First-principles data

crystal	space group	system	theory	remark	result	measured
YSi (yttrium monosilicide)	#63	exchange of a host Y atom with a neighboring Y vacancy, 3.84 Å jump with fractional vector 0, 0, -1	RPBE + a wind-force scattering model	the same calculation in r2SCAN missed its lab check; its sign is often wrong in transition metals	electron-wind coefficient K, the wind's effective charge times the resistivity (negative if pushed along the electron flow) (current along the jump) -248 μΩ cm	-
shorted MIM structure with titanium-terminated TiN(111) plates and a (100)-oriented P42/nmc ZrO₂ dielectric	-	8 cation planes thick, clamped to the polar phase's lattice, pseudocubic indices, fourfold axis in the plane along the polar phase's long axis, rock-salt TiN strained to fit the film, abrupt single-domain model	r2SCAN+rVV10	not checked against measurements	energy relative to the same capacitor with a polar film -2 meV per formula unit	-
α-cristobalite SiO2(101) with 4.9 Si-CH3 per nm²	-	O atom (in N2O; bonded to N, and to Si of the surface) of reacted N2O (turned into CH3N2O (with CH3 from the slab, on Si)), coverage 0.61 per nm²	r2SCAN ΔSCF on r2SCAN+rVV10 geometries	not checked against measurements; other products may be lower	core-level O 1s binding-energy shift (relative to O bonded to N in gaseous N2O) -4.85 eV; initial-state part of the O 1s shift (relative to O bonded to N in gaseous N2O) -2.29 eV; final-state (screening) part of the O 1s shift (relative to O bonded to N in gaseous N2O) -2.56 eV	-
amorphous In-Ga-Zn oxide (In:Ga:Zn = 1:1:2)	-	O atom (bonded to 1 In, 2 Ga and 1 Zn; to 2 Ga and 2 Zn without the defect; 2.83 Å from the defect) at interstitial H (charge -1; as a hydroxyl; nearest metals Zn at 2.4 Å, Ga at 2.6 Å, Ga at 2.7 Å, Zn at 3.0 Å and Ga at 3.0 Å)	r²SCAN	such values missed their lab check; a learned potential made the glass; metals trap two of the electrons, and in HSE06 such forms are almost never as stable as charge +1	quadrupole coupling C_Q of ¹⁷O 3.46 MHz; field-gradient asymmetry η 0.84	-
LaZn2Al2	I4/mmm	r2SCAN structure	r2SCAN + Boltzmann transport with a constant mean free path	this method missed its lab check	apparent carrier density from the size of the mean Hall coefficient at 295 K 1.15 ×10²² cm⁻³; Hall mobility at 295 K per nm of mean free path 3.15 cm²/(V s)	-
Li1 Tl1	#221	-	r²SCAN	-	lattice constant a 3.448 Å	a = 3.427 Å (CsCl type (B2))
(100) face of β-ZrF₄	-	reaction Zr* + 4 F* + NH3(g) → Zr vacancy + ZrF4(NH3)(g) at a top Zr atom (originally bonded to 6 F), 1.54 nm² cell	HSE06-D3(BJ)//r2SCAN+rVV10	not checked against measurements	overall reaction energy per atom removed 2.10 eV	-
δ-Ni₂Si(100) slab in which one Ni atom 4.4 Å below the Ni-terminated surface is replaced by Si	-	axes b < a < c	rev-vdW-DF2	-	height of Si above the clean surface's top atoms -4.30 Å; displacement of Si from the lattice site 0.40 Å; distance from Si to the nearest Ni 2.31 Å; distance from Si to the nearest Si 2.56 Å; Bader charge of Si 0.36 e; largest displacement of a host atom 0.27 Å	-
Si-terminated TiSi(210) slab with CNH₂ adsorbed (bulk axes b < c < a)	-	-	optB88-vdW//rev-vdW-DF2	the same calculation in rev-vdW-DF2 missed its lab check	formation energy (against CH4(g), NH3(g) and H2(g)) 1.22 eV	-
the gas-phase dissociation B(NH2) → B + NH2	-	-	r2SCAN-D4//ωB97X-D3(BJ)	not checked against measurements	bond dissociation energy at 0 K 5.43 eV	-
amorphous Al2O3 with 7.2 OH per nm²	-	surface O atom (bonded to H and 2 Al; donating an H bond to O; 2.5 Å below the adsorbate-free surface's top heavy atom) beside intact adsorbed AlMe3, coverage 0.90 per nm²	r2SCAN on r2SCAN+rVV10 geometries	one small patch, and a learned potential made the glass; the surface is metastable, as it has a lower form; at best metastable, as a reacted form is lower; a bond of the surface opens	Bader charge of O (ground state) -1.58 e; Bader charge of O (with the core hole, counting its charge) -0.92 e	-
bare TiN(100)	-	tetrakis(dimethylamido)molybdenum adsorbed on a full inhibitor layer of bis(dimethylamino)dimethylsilane (bound by SiMe2(NMe2)2 → SiC4H12N* + C2H6N*; 1.1 per nm²), less one molecule per cell,, 1.78 nm² cell	r2SCAN+rVV10	not checked against measurements	molecular adsorption energy (negative if bound) -3.21 eV	-
(2×1) Si(001) with H termination everywhere else	-	band of the umbrella of CH3 bonded to Ge (one mode per cell) at the reacting site after the step SiH3CH3(g) → SiH3* + CH3* (at the two atoms of one dimer (bare Ge and bare Ge)), 2.4 nm² cell	PBEsol	not checked against measurements; the product may have lower forms	infrared intensity (per cell, field normal to the surface) 3.1 km/mol	-
MoO₂I₂* → MoOI₂* + O* on Mo(321)	-	-	r2SCAN+rVV10//rev-vdW-DF2	the same calculation in rev-vdW-DF2 missed its lab check; it probably has a faster way to split; further bonds break past the saddle	activation barrier from the adsorbed reactant 0.18 eV; energy of the transition state relative to the gas-phase reactant -7.63 eV	-
3C-SiC (F-43m) with B on 0.926% of the Si sites (4.5×10²⁰ cm⁻³)	-	periodic array of neutral dopants, at the undoped r2SCAN lattice, no spin-orbit coupling	TASK on r2SCAN geometries	the same calculation in HSE06 missed its lab check	optical effective mass (undoped host with as many holes in rigid bands) 0.649 m_e; unscreened plasma energy (undoped host with as many holes in rigid bands) 0.976 eV	-
gaseous RuCp(SiH3)(CO)2	-	name: dicarbonyl(cyclopentadienyl)(silyl)ruthenium	r2SCAN-D4//ωB97X-D3(BJ)	not checked against measurements	vertical ionization energy 8.27 eV; adiabatic ionization energy 7.88 eV; adiabatic electron affinity 0.63 eV; anion vertical detachment energy 1.49 eV	-
a-HfO₂ with a surface OH coverage of 6.7 per nm²	-	reaction Hf(NMe2)4 → HfC8H24N4(H)* (in which the surface's O-H bond parts, with what it took from the surface in brackets; Hf(NMe2)4 = tetrakis(dimethylamido)hafnium) at a full inhibitor layer of pyrrole (bound by pyrrole + OH* → C4H4N* + H2O; 3.3 per nm²), less one molecule per cell,, 1.19 nm² cell	rev-vdW-DF2//r2SCAN+rVV10	not checked against measurements; from a constrained structure, not a true saddle; one patch of a glass that a learned potential made	transition-state energy (relative to the separated reactants) -1.29 eV; shift of the transition-state energy by the inhibitor (inhibited less uninhibited surface, each at its best site) 0.59 eV	-
SiOCN glass (H atomic fraction 11%, model stoichiometry Si₄₀O₄₀N₁₈C₁₀H₁₄)	-	reaction Si-N + HCl → Si-Cl + H-N of one molecule with one Si-N bond, lowest found in a search over such bonds	r2SCAN on r2SCAN+rVV10 geometries	the same calculation in r2SCAN+rVV10 missed its lab check on reaction energies; the glass is a bond-switching model	reaction energy (from the free gas and the empty glass, negative if favourable) -0.85 eV	-
InP (indium(III) phosphide)	-	Au-on-In substitution (Au(In)), net spin 3 μB at charge +1 and 2 μB at charge 0	DD-r2SCAN	the spin is unsure; such barriers missed their lab check, and real ones can be far lower	classical capture barrier from the configuration-coordinate curves (hole capture at charge 0) 0.00 eV; Marcus capture barrier (hole capture at charge 0) 0.00 eV	-
bcc W(110)/N/bcc W(110) junction with 7 N atoms per nm²	-	listed from the bottom up, close-packed rows parallel	r2SCAN + Landauer transport	this method missed its lab check on sharp joins of pure metals; an idealized interface	specific resistance 1.07 fΩ m²; mean electron reflection probability 46.2 %; Landauer conductance per area 0.4307 ×10¹⁵ S/m²	-
niobium-doped 2H-WSe₂ (P63/mmc) at a doping level of 5.0×10²⁰ atoms/cm³ (3.12% W-site substitution)	-	bulk layered crystal, periodic array of neutral dopants, at the undoped r2SCAN+rVV10 lattice, no spin-orbit coupling	r2SCAN on r2SCAN+rVV10 geometries	the same calculation in HSE06 missed its lab check	optical effective mass (undoped host with as many holes in rigid bands) 0.885 m_e; unscreened plasma energy (undoped host with as many holes in rigid bands) 0.886 eV	-
free-standing (110) slab of polar orthorhombic (Pca21) ZrO₂ with 8 cation layers	-	polar axis c, in-plane lattice relaxed, with areas as cut, bare	r2SCAN+rVV10	not checked against measurements; the k-mesh can miss a band edge	electron affinity (from the bulk band edge, mean of both faces) 1.79 eV	-
C	Fd-3m	Al on C's site next to interstitial H, in its lowest form at each charge	DD-r2SCAN	-	relaxation volume (charge 0) 12.2 Å³; slope of the formation energy with tensile biaxial strain in the (001) plane (charge 0, minimum over orientations) -665 meV/%; slope of the formation energy with tensile biaxial strain in the (001) plane (charge 0, maximum over orientations) -587 meV/%; slope of the formation energy with tensile strain under uniaxial stress along [110] (charge 0, minimum over orientations) -373 meV/%; slope of the formation energy with tensile strain under uniaxial stress along [110] (charge 0, maximum over orientations) -207 meV/%	-
low-density a-InGaZnO₄ (ρ = 4.75 g/cm³)	-	O atom (bonded to 2 In and 1 Ga; to 2 In, 1 Ga and 1 Zn without the defect; 3.17 Å from the defect) at an O vacancy holding one H (charge +1; as H on metal; the missing O was bonded to 2 Ga and 1 Zn; nearest metals Zn at 2.0 Å, Ga at 2.5 Å, Ga at 3.3 Å, In at 3.6 Å and In at 3.7 Å)	r²SCAN	such values missed their lab check; a learned potential made the glass; includes a lasting rearrangement of the glass	quadrupole coupling C_Q of ¹⁷O 4.30 MHz; field-gradient asymmetry η 0.29	-
added nitrogen atom in amorphous Ta₄N₅	-	mean over cells, without zero-point energy	PBEsol on rescaled r2SCAN geometries	not checked against measurements; the glass itself settled at a site, which makes this unsure; a most stable site has a host atom moved to another place, and a lower one may have been missed; a learned potential made the glass	solution energy at the most stable site (per atom, from N2 gas) -1.88 eV	-
amorphous In-Ga-Zn-O (In:Ga:Zn = 3:1:2)	-	In atom (bonded to 6 O at 2.10 to 2.43 Å), defect-free, quenched sample 3	HSE06 on r2SCAN geometries	such values missed their lab check, which had only other elements; a learned potential made the glass; the sign means little, as η is near 1	quadrupole coupling C_Q of ¹¹⁵In 216 MHz	-
gas-phase reaction AlEt2Cl + H2O → AlEt2(OH) + HCl	-	-	transition-state theory on r2SCAN-D4//ωB97M-V	not checked against measurements; the saddle lies below the separated products; the reactants first form a complex; the barrier from the reactants' complex may be much higher	log10 of the rate per molecule in s⁻¹ under 100 Pa of the co-reactant (200 °C) 3.4; log10 of the rate per molecule in s⁻¹ under 100 Pa of the co-reactant (300 °C) 3.2; log10 of the rate per molecule in s⁻¹ under 100 Pa of the co-reactant (400 °C) 3.2	-
N DB with two Si back bonds near the Si₃N₄/(001) Si interface	-	1.6 Å into the amorphous Si3N4 from interface 1, total charge +1, reaction: N-H + H in a bond of the channel → bare N + H2	r²SCAN	one path at one site in one model; only H's modes are counted; not checked against measurements	zero-point correction to the forward barrier (with hydrogen) -0.134 eV; zero-point correction to the forward barrier (with deuterium) -0.095 eV; zero-point correction to the reverse barrier (with hydrogen) -0.047 eV; zero-point correction to the reverse barrier (with deuterium) -0.033 eV; zero-point correction to the reaction energy (with hydrogen) -0.087 eV; zero-point correction to the reaction energy (with deuterium) -0.062 eV	-
gaseous LaCl2(SH)	-	name: dichloro(sulfanyl)lanthanum	CCSD(T)//ωB97X-D3(BJ)	not checked against measurements	vertical ionization energy 9.84 eV; adiabatic ionization energy 8.99 eV; vertical electron affinity 1.33 eV; adiabatic electron affinity 1.45 eV; anion vertical detachment energy 1.52 eV	-
amorphous indium gallium oxide (In:Ga = 1:5 in atomic ratio) with interstitial hydrogen	-	charge +1, as a hydroxyl whose O is bonded to Ga at 1.85 Å, In at 2.12 Å, with the next O 1.54 Å from H	r²SCAN	a learned potential made the glass; this method's wavenumbers just missed their lab check	harmonic O-H stretch wavenumber 2653 cm-1; O-H bond length 1.019 Å; Bader charge of H 0.63 e	-
amorphous In-Zn oxide (In:Zn = 1:3)	-	In atom (neighbours O at 2.09, 2.09, 2.18, 2.20 and 2.22 Å; nearest metal Zn at 2.96 Å; 4.6 Å from the defect) at interstitial H (charge 0; as H on metal; nearest metals Zn at 1.6 Å, Zn at 1.7 Å, Zn at 2.8 Å, In at 2.9 Å and Zn at 3.4 Å)	HSE06 on r2SCAN geometries	a learned potential made the glass; the structure isn't a minimum in HSE06; this method's Ga and In couplings were 30 to 70% too small in two measured radicals; the isotropic part lacks core polarization; this form is never the stable one in HSE06	isotropic ¹¹⁵In hyperfine coupling -45.1 MHz; principal ¹¹⁵In hyperfine value (smallest in size) -44.6 MHz; principal ¹¹⁵In hyperfine value (middle in size) -44.8 MHz; principal ¹¹⁵In hyperfine value (largest in size) -46.0 MHz	-
tetragonal (P42/nmc) HfO2 with Ce on 6.25% of the cation sites	-	clamped to the polar phase's (111) plane at +3% biaxial strain, in its own lowest orientation, one quasi-random Hf30Ce2O64 cell	r²SCAN	not checked against measurements; the tetragonal cell is distorted, and is tetragonal only on average	mean optical permittivity 4.84	-